optB88-vdW//rev-vdW-DF2 predicts that the reaction Rh(acac)(cod)* → Rh(acac)* + cod* on Rh(111) precovered with 1.3 acac per nm² (1.57 nm² cell, acac: acetylacetonate, cod: 1,5-cyclooctadiene) (remark: the same calculation in rev-vdW-DF2 missed its lab check on clean surfaces' barriers; the clean surface's value is doubtful; it binds differently on the clean surface) has a TS energy shift, covered minus clean surface, gas-referenced of 0.73 eV. optB88-vdW//rev-vdW-DF2 predicts that the reaction Ru(Me-amd)2(CO)2* → Ru(CH3NC(CH3)NCH2)(Me-amd)(CO)2* + H* on Ru(0001) precovered with 5.7 NH per nm² (1.59 nm² cell, Me-amd: N,N'-dimethylacetamidinate) (remark: the same calculation in rev-vdW-DF2 missed its lab check on clean surfaces' barriers; the clean surface was searched harder than the layer) has a TS energy shift, covered minus clean surface, gas-referenced of 1.37 eV.